PBEsol+DMFT run on TaV2MoS6 (R3), P = 5 GPa finished: largest lasting magnetic moment of any d shell in the paramagnetic regime = 1.076 Bohr magnetons, largest instantaneous d-electron local moment = 2.116 Bohr magnetons, m*/m_band = 2.041
PBEsol+DMFT run on HfW2MoSi4 (Pm) finished: largest lasting magnetic moment of any d shell in the paramagnetic regime = 0.145 Bohr magnetons, largest instantaneous d-electron local moment = 1.738 Bohr magnetons, m*/m_band = 1.047
PBEsol+DMFT run on CsCl-type rhodium aluminide finished: largest lasting magnetic moment of any d shell in the paramagnetic regime = 0.043 Bohr magnetons, largest instantaneous d-electron local moment = 1.120 Bohr magnetons, m*/m_band = 1.073
PBEsol+DMFT run on HP-LaPdSn, +3% [11-20] uniaxial strain finished: largest lasting magnetic moment of any d shell in the paramagnetic regime = 0.000 Bohr magnetons, largest instantaneous d-electron local moment = 0.739 Bohr magnetons, m*/m_band = 1.006
PBEsol+DMFT run on Ti3S5Se (Cm), on the lattice of Hf3S5Se finished: largest lasting magnetic moment of any d shell in the paramagnetic regime = 0.026 Bohr magnetons, largest instantaneous d-electron local moment = 1.419 Bohr magnetons
PBEsol+DMFT run on Au8MnCu3 (C2/m) finished: largest lasting magnetic moment of any d shell in the paramagnetic regime = 3.836 Bohr magnetons, largest instantaneous d-electron local moment = 3.928 Bohr magnetons
PBEsol+DMFT run on Mn2InB2 (Cmmm) finished: largest lasting magnetic moment of any d shell in the paramagnetic regime = 0.574 Bohr magnetons, largest instantaneous d-electron local moment = 1.960 Bohr magnetons, m*/m_band = 1.664
PBEsol+DMFT run on ordered Zr0.5Ti0.5O2 (C2), +3% (001) biaxial strain finished: largest lasting magnetic moment of any d shell in the paramagnetic regime = 0.025 Bohr magnetons, largest instantaneous d-electron local moment = 1.172 Bohr magnetons
PBEsol+DMFT run on Cu3Au-type PtNi3, +1.5% (001) biaxial strain, out-of-plane dimension fixed finished: largest lasting magnetic moment of any d shell in the paramagnetic regime = 0.365 Bohr magnetons, largest instantaneous d-electron local moment = 1.061 Bohr magnetons, m*/m_band = 2.118
PBEsol+DMFT run on TiOsTe (F-43m) finished: largest lasting magnetic moment of any d shell in the paramagnetic regime = 0.000 Bohr magnetons, largest instantaneous d-electron local moment = 1.536 Bohr magnetons
PBEsol+DMFT run on MoN2 (molybdenum dinitride) (P-6m2), P = 5 GPa finished: largest lasting magnetic moment of any d shell in the paramagnetic regime = 0.011 Bohr magnetons, largest instantaneous d-electron local moment = 1.661 Bohr magnetons
PBEsol+DMFT run on MnAl (Pm-3m), -1% biaxial strain in the (111) plane finished: largest lasting magnetic moment of any d shell in the paramagnetic regime = 2.424 Bohr magnetons, largest instantaneous d-electron local moment = 2.872 Bohr magnetons
PBEsol+DMFT run on ScRhAgAu (Pmmm) finished: largest lasting magnetic moment of any d shell in the paramagnetic regime = 0.000 Bohr magnetons, largest instantaneous d-electron local moment = 1.139 Bohr magnetons, m*/m_band = 1.014
PBEsol+DMFT run on CoGa2Se4 (I-42m), -0.75% (001) biaxial strain finished: largest lasting magnetic moment of any d shell in the paramagnetic regime = 2.833 Bohr magnetons, largest instantaneous d-electron local moment = 2.873 Bohr magnetons
PBEsol+DMFT run on hexagonal molybdenum phosphide, +3.6% shear deformation between [11-20] and [0001] finished: largest lasting magnetic moment of any d shell in the paramagnetic regime = 0.081 Bohr magnetons, largest instantaneous d-electron local moment = 1.716 Bohr magnetons, m*/m_band = 1.090
PBEsol+DMFT run on PrCoSi (P4/nmm) finished: largest lasting magnetic moment of any d shell in the paramagnetic regime = 0.288 Bohr magnetons, largest instantaneous d-electron local moment = 1.408 Bohr magnetons, m*/m_band = 1.439